## [Hf(C₆H₅O₃)(OH)₅]²⁻ anion in water, octahedral, singlet, ligand bound by 1 phenolic O; ligand, in any protonation state: maltolate
ωB97M-V/SMD//B3LYP-D4 with no outer waters results
q_IAO(Hf): 1.62 e
intrinsic atomic orbital charge on the maltolate ligand: -0.64 e
⟨q_IAO⟩ of the OH ligands: -0.60 e
net atomic charge of the most positive H from IAO population analysis: 0.378 e